Interstitial Cu in Cd14TiSe16 (P-421m) was studied in r²SCAN+rVV10, where its volume occupied by a single inserted Cu atom equals 5.5 Å3 and its change in total cell magnetisation on addition of one copper atom equals 0.92 μ_B.
Cu at an interstitial site (Cu_i) in beta-In2S3 was studied in r²SCAN+rVV10, where its volume occupied by a single inserted Cu atom equals -3.7 Å3 and its change in total cell magnetisation on addition of one copper atom equals 0.00 μ_B.
Within r²SCAN+rVV10, Cu at an interstitial site (Cu_i) in ordered Hg0.2Cd0.8Se (P3m1) is found to have a volume occupied by a single inserted Cu atom of 18.6 Å3 and a change in total cell magnetisation on addition of one copper atom of 0.00 μ_B.
Within r²SCAN+rVV10, Cu at an interstitial site (Cu_i) in Mg2Ti3Se8 (P2_13) is found to have a volume occupied by a single inserted Cu atom of 1.3 Å3 and a change in total cell magnetisation on addition of one copper atom of 0.78 μ_B.
Within r²SCAN, Cu at an interstitial site (Cu_i) in Li6Zn3Ga2WS12 (P222) is found to have a volume occupied by a single inserted Cu atom of 0.9 Å3 and a change in total cell magnetisation on addition of one copper atom of 1 μ_B.
Within r²SCAN, Cu at an interstitial site (Cu_i) in CaBi2O6 (Pnma) is found to have a volume occupied by a single inserted Cu atom of 24.0 Å3 and a change in total cell magnetisation on addition of one copper atom of 1 μ_B.
Within r²SCAN, Cu at an interstitial site (Cu_i) in CrZr2O4(AsO4)2 (Pbcn) is found to have a volume occupied by a single inserted Cu atom of -5.9 Å3 and a change in total cell magnetisation on addition of one copper atom of 1 μ_B.
Within r²SCAN, Cu at an interstitial site (Cu_i) in Li3In17N18 (Pm) is found to have a volume occupied by a single inserted Cu atom of 10.9 Å3.
Interstitial Cu in Li2HgGeTe4 (I-42m) was studied in r²SCAN+rVV10 (remark: with one Li atom pushed out of its site), where its volume occupied by a single inserted Cu atom equals 2.9 Å3.
Cu at an interstitial site (Cu_i) in ordered In2Se2.5S0.5 (Imm2) was studied in r²SCAN, where its volume occupied by a single inserted Cu atom equals 7.4 Å3 and its change in total cell magnetisation on addition of one copper atom equals 0.00 μ_B.
Cu at an interstitial site (Cu_i) in Cd14SnSe16 (Cmm2) was studied in r²SCAN+rVV10, where its volume occupied by a single inserted Cu atom equals 11.7 Å3 and its change in total cell magnetisation on addition of one copper atom equals 0.00 μ_B.
Cu at an interstitial site (Cu_i) in Cd2GeTe4 (I-4) was studied in r²SCAN+rVV10, where its volume occupied by a single inserted Cu atom equals 19.1 Å3 and its change in total cell magnetisation on addition of one copper atom equals 0.00 μ_B.